We ran r2SCAN+rVV10 on AlBr2Cl (space group Amm2, orthorhombic) and found that its enthalpy of formation is -1.4 eV per atom.
When Ba3In2O4S2 (space group I4/mmm, tetragonal) is calculated with r2SCAN, the enthalpy of formation is -2.2 eV per atom.
When La6SnSe3S2 (space group C2/m, monoclinic) is calculated with r2SCAN+rVV10, the enthalpy of formation is -2.1 eV per atom.
When Y2InAl2 (space group Cmmm, orthorhombic) is calculated with r2SCAN, the enthalpy of formation is -0.6 eV per atom.
When CsSiBO4 (space group Pna21, orthorhombic) is calculated with r2SCAN, the enthalpy of formation is -2.7 eV per atom.
We ran r2SCAN on Ag3SiS4 (space group Pmn21, orthorhombic) and found that its enthalpy of formation is -0.4 eV per atom.
When C10H10N2O8 (space group P-1) is calculated with r2SCAN+rVV10, the enthalpy of formation is -0.6 eV per atom.
We ran r2SCAN on CsOsO4 (space group I41/a) and found that its enthalpy of formation is -1.4 eV per atom.